DFT results

(11-20) hexagonal PtLuP surface in P-6m2, No. 187, 8.1-Å-thick slab / HSE12s+SOC (remark: doubtful: it includes the strain energy of another functional's geometry) / surface energy: 1.53 J/m2